Computed values

formula; space group; theory; ρ [g/cm^3]; formation energy with respect to competing phases [meV atom⁻¹]; cohesive energy [eV/atom]
Yb4Sb2S; I-42d; r²SCAN; 8.56; 111; 3.75